Simulation summary

Within PET-MAD-S 1.6 (machine-learned potential), Nb3B2 [P4/mbm] (+3% [110] uniaxial strain, lateral dimensions fixed) is found to have an energy difference ΔE with respect to the unstrained lattice of 12.65 meV/atom and a uniaxial normal stress (compression negative) of 10.25 GPa.
Co2Cu [P-3m1] was studied in PBEsol, where its DOS within ~0.2 eV of EF equals 0.797 states/eV per atom, its mean Fermi velocity ⟨vF⟩ equals 3.524 10⁵ m/s, its electron spin polarization in an energy window around EF equals -59.02 % and its largest on-site spin moment equals 1.571 μ_B.